Simulation summary

compound, space group, case, method, substitutional energy [eV]
ordered WS0.5Se1.5, P3m1, "Te replacing Se (Te_Se) (site 2 of 3), 1/12 substitution", PBE+D3(BJ), 0.86